At the r²SCAN+U+rVV10 level, rubidium manganese chloride (Rb3MnCl7) in P4/mbm, #127 shows an electron effective mass of 3.30 m₀.

According to r²SCAN+U, thallium silver chromium fluoride (TlAg2CrF8) in P2/m, #10 has a magnetic transition temperature from mean-field theory (MFT) of 2.6 K, a Weiss temperature of -0.91 K, a magnon bandwidth of 0.58 meV, a maximum spin-wave velocity of 0.31 km/s and a lowest magnon propagation speed of 0.04 km/s.

According to r²SCAN+rVV10, cesium sodium promethium chloride (Cs2NaPmCl6) in Fm-3m, #225 has a closest Pm–Cl contact distance of 2.69 Å, a closest Na–Cl contact distance of 2.70 Å and a closest Cs–Cl contact distance of 3.81 Å.

According to r²SCAN, potassium ruthenium oxide (K2RuO3) in P6_3/m, #176 has an n-type DOS effective mass of 47 m₀, an effective density of states in the conduction band at room temperature of 8.2e+21 cm^-3, an energy separation to the next conduction band of the same spin of 0.00 eV, a valence-band density-of-states effective mass of 29 m₀, a valence band effective density of states Nv at room temperature of 4e+21 cm^-3 and a splitting between the top valence band and the next same-spin band of 0.00 eV.